Simulation summary

compound; symmetry; case; theory; remark; result; lab value
Mg3H4Se5; P-3m1, #164; -; HSE; -; calculated smallest direct gap 3.536 eV; -
SnSi3C4; P-43m; -1% uniaxial strain along [111]; GGA-PBEsol; without LO-TO splitting; highest zone-center phonon 788 cm-1; -
HfBr4; P-43m, #215; -; r2SCAN+D3(BJ); doubtful; volume 37.2 Å³/atom; -
V3Sb2Se3; P-62m; -; LDA; -; "density of states within about 0.2 eV of the Fermi level 0.797 states/eV per atom; spin polarisation near the Fermi level 52.85 %; largest spin moment on one atom 1.456 μB"; -
Zr5C2N3; I4/mmm; -; MACE-MPA-0 (machine-learned potential); without LO-TO splitting; highest zone-center phonon 533 cm-1; -
Sb2S2Te; I4/mmm, #139; pressurized to 2 GPa; revTPSS; doubtful; density of states within about 0.2 eV of the Fermi level 0.120 states/eV per atom; -
NbN; P63mc, #186; -; LDA; doubtful: it includes the strain energy of another functional's geometry; energy relative to the P63/mmc structure 476.2 meV/atom; -
NaRbHI; P4mm, #99; uniaxial [001] strain of +2%; GGA-PBE; without LO-TO splitting; highest zone-center phonon 735 cm-1; -
Mg2ZnO3; P-3m1; -; LDA; -; electron effective mass 0.33 m_e; -
RbAlO2; Fd-3m; +1.5% biaxial strain in the (110) plane; GGA-PBE; -; "density 3.516 g/cm³; mean distance to the nearest neighbour 2.163 Å; shortest distance from Al to its first shell of neighbours 1.761 Å; longest distance from Al to its first shell of neighbours 1.778 Å; strain normal to the (110) plane -0.871 %"; -
Sn4MoS10; P-3m1, #164; pressurized to 2 GPa; vdW-DF-cx; -; volume 20.5 Å³/atom; -
MoTiTe4; P-6m2, #187; +2% strain along the [1-100] axis, no transverse cell relaxation; rev-vdW-DF2; -; "mean distance to the nearest neighbour 2.762 Å; shortest distance from Ti to its first shell of neighbours 2.773 Å; longest distance from Ti to its first shell of neighbours 2.776 Å"; -
Sn2Ba3O7; I4/mmm, #139; -; MACE-MPA-0+D3(BJ) (machine-learned potential); -; formation energy -2.54 eV/atom; -
Ti3SiS8; R-3m, #166; -; LDA; -; "density 3.328 g/cm³; mean distance to the nearest neighbour 2.341 Å; lattice constant a 6.666 Å; lattice constant c 16.66 Å; mean distance from the Ti site to its 6 nearest neighbours 2.391 Å"; -
hexagonal diamond Sn; -; (11-20)-plane biaxial strain: -3%; GGA-PBEsol; -; "lattice constant a 4.536 Å; lattice constant c 7.349 Å; density 5.867 g/cm³; mean distance to the nearest neighbour 2.784 Å; shortest distance from Sn to its first shell of neighbours 2.784 Å; longest distance from Sn to its first shell of neighbours 2.806 Å"; unstrained Sn (white (β), I41/amd): density 7.28 g/cm³ (298 K)
Si2GeSb4; P21/m, #11; -; RPBE; -; density of states within about 0.4 eV of the Fermi level 0.361 states/eV per atom; -
TlNaSb2Se4; C2/m, #12; uniaxial [001] strain of +2%; SevenNet-0 (machine-learned potential); -; volume 28.5 Å³/atom; -
perovskite ZrBaS3; -; (010)-plane biaxial strain: +1.5%; GGA-PBEsol; -; "longest distance from Ba to its first shell of neighbours 3.442 Å; strain normal to the (010) plane -0.933 %"; -
FeCdMg2O4; P4/mmm, #123; pressurized to 7.5 GPa; GGA-PBEsol; -; "density of states within about 0.2 eV of the Fermi level 0.379 states/eV per atom; spin polarisation near the Fermi level -70.49 %; largest spin moment on one atom 2.731 μB"; -
GeSi5C6; P3m1, #156; pressurized to 6 GPa; GGA-PBE; doubtful: the differences between the cells may be largely numerical noise or rounding; electron effective mass 0.44 m_e; -
PbSnO2; P4mm; +0.5% uniaxial strain along [110]; LDA; doubtful; hole mass (harmonic mean over directions) 2.821 m_e; -
TiHfO4; C2/m, #12; uniaxial [010] strain of +3%; r²SCAN; -; electron effective mass 0.89 m_e; -
NbTa5N3; Cm, #8; -; LDA; -; volume 12.9 Å³/atom; -
IrRu; P3m1, #156; -; MACE-MPA-0 (machine-learned potential); -; formation energy -0.02 eV/atom; -